atomic H adsorbed on Al-terminated θ-CuAl2(001) precovered with 15.7 Al per nm² (1.46 nm² of surface per periodic cell) was studied in rev-vdW-DF2, where its shortest bond from adsorbate H to surface Al equals 1.60 Å.